First-principles data

When a (100)-oriented AuKCl₄ surface (space group I4/mcm) (7.1 Å thick film) is calculated with LDA, the mean distance to the nearest neighbour is 2.417 Å, the distance between the film's outermost nuclei is 5.837 Å and the shortest distance between two atoms is 2.281 Å. When a neutral Pb vacancy in SnPb2Si3Ge6 (space group P31m) (36-atom cell) is calculated with HSE03 (remark: doubtful), the net spin moment of the cell is 0.000 μB. When Ti₄LiNaO₈ (space group F-43m) is calculated with GFN1-xTB (tight binding), the volume is 8.6 Å³/atom. We ran r2SCAN on NbHfC₂ (space group P4/mmm) and found that its lattice constant a is 3.220 Å and its lattice constant c is 4.548 Å.